compound, symmetry, system, method, remark, result
non-crystalline In–Ga–Zn oxide with [In]:[Ga]:[Zn] = 5:1:3, -, "In atom (bonded to 5 O at 2.08 to 2.24 Å), no defects, quench #3", LAK on r2SCAN geometries, "such values missed their lab check, which had only other elements; a learned potential made the glass", ¹¹⁵In NMR quadrupolar coupling parameter C_Q -196 MHz
monoclinic HfO2, P21/c, "Al on Hf's site next to interstitial H, charge -1, spin 1/2, about C1 symmetry, nucleus: Hf with 7 O at 2.06 to 2.28 Å, 3.27 Å from the atom with the most spin", DD-PBE0 on HSE06 geometries, this charge is never the stable one, local spin population from Voronoi analysis 0.098 electrons
polar Pca2₁ phase of Hf₀.₅Zr₀.₅O₂ with 6.25 cat.% Ca and compensating vacancies on 3.12% of O sites, -, "(111) film with εxx = εyy = 0% in the film plane, one quasirandom Hf₁₅Zr₁₅Ca₂O₆₂ supercell, monodomain, index 1 for the long axis, index 3 for the polarization direction relative to fluorite", DFT-LDA, not checked against measurements, "piezoelectric strain coefficient d33,f of a clamped thin film, normal to the film plane -1.04 pm/V"
"a Si dangling bond (backed by one Ge, one O and one Si) near the interface of HfO2/SiO2 on Si0.75Ge0.25(001) strained to Si", -, "0.6 Å into the Si0.75Ge0.25 from interface 1, the upper (001) face of Si0.75Ge0.25 against SiO2, total charge -1, reaction: Si-H + H in a bond of the channel → bare Si + H2", HISS + transition-state theory with a kT/h prefactor, "one path at one site in one model; the bonds that change differ from those named; an end point may not be fully relaxed; more than one step, with one saddle converged; the same calculation in HSE06 missed its lab check", "log10 kf (kf in s⁻¹, ZPE-corrected) at 125 °C 10.9; log10 kf (kf in s⁻¹, ZPE-corrected) at 400 °C 11.9; log10 of the ZPE-corrected reverse rate constant in s⁻¹ at 125 °C -2.8; log10 of the ZPE-corrected reverse rate constant in s⁻¹ at 400 °C 3.9"
gas-phase bond cleavage of the BiH cation yielding Bi + H⁺, -, -, ωB97M-V//ωB97X-D3(BJ), not checked against measurements, ΔE_diss(0 K) 7.68 eV
a single Mo adatom on Ru(0001) with Ag in a quarter of its top layer, -, -, RPBE, the same calculation in r2SCAN+rVV10 missed its lab check on metal adatoms; the added element's arrangement is assumed, Eb of the adatom relative to the free atom (negative = bound) -5.127 eV
a-HfF₄, -, "reaction Hf(acac)2* + F* + Hacac(g) → Hf(acac)3* + HF(g) at a top Hf atom (originally bonded to 6 F), simulation cell with a 1.39 nm² cross-section parallel to the surface", rev-vdW-DF2//r2SCAN+rVV10, not checked against measurements; a state may be metastable; crowded by its periodic images; includes a rearrangement of the surface; one site of one small amorphous model, reaction energy of the ligand's uptake 0.53 eV
alpha-quartz SiO2, P3221, "interstitial Cu, net spin 1 μB at charge +2 and 0 μB at charge +1, in a metastable form at charge +1", HISS, "one vibration describes it poorly; such barriers missed their lab check, and real ones can be far lower", classical hole capture barrier at charge +1 from the configuration coordinate diagram 0.25 eV; Marcus barrier for hole capture in charge state +1 0.07 eV
amorphous In-Ga-Zn oxide (In:Ga:Zn = 1:1:2), -, "In atom (bonded to 5 O; 2.89 Å from the defect) at interstitial H (charge -1; as H on metal; nearest metals In at 1.8 Å, In at 2.0 Å, In at 2.9 Å, Zn at 3.0 Å and Zn at 3.0 Å)", HSE06 on r2SCAN geometries, "such values missed their lab check, which had only other elements; a learned potential made the glass; usually not the lowest form at this charge; includes a lasting rearrangement of the glass", ¹¹⁵In NMR quadrupolar coupling parameter C_Q -149 MHz
"(0001)-cut slab of B4 (wurtzite, P63mc) GaN with 3 cationic layers and vacuum on both sides", -, "2×2 cell, with 1 × (N³⁻ added on the positive face and N³⁻ taken off on the negative face) per 35 Å² cell", r2SCAN+rVV10, "not checked against measurements; unsure, as the film's gap is nearly or fully closed in r2SCAN+rVV10", surface formation energy (mean of both faces) 3.00 J/m²; energy relative to bulk wurtzite (P63mc) 1094.5 meV per cation; vacuum level step across the film (positive-polarization side minus negative-polarization side) -0.69 eV
MoOBr₃ adsorbed on the Si-terminated Mo₃Si(110) surface, -, -, RPBE//rev-vdW-DF2, "the same calculation in rev-vdW-DF2 missed its lab check; some starts fell apart, so it may be short-lived", "ΔE_ads (negative for stable adsorption) -1.49 eV; formation energy ΔEf with respect to solid molybdenum and gaseous HBr, H₂O and H₂ -2.40 eV"
free-standing (111) slab of monoclinic (P21/c) ZrO₂ with 5 cation layers, -, after adsorption of 2 H₂O per 49 Å² on each of the two surfaces, r2SCAN+rVV10, not checked against measurements; sensitive to the arrangement of H, "absolute vacuum-level difference between the two surfaces 0.00 eV; ionization potential change ΔI compared with the bare slab (bulk valence band top to vacuum level, both faces averaged) -0.34 eV"